DFT results

ZrVSnSe6 (Cm), sheet, 2 layers by r²SCAN (remark: doubtful) → E_vac − EF 5.9 eV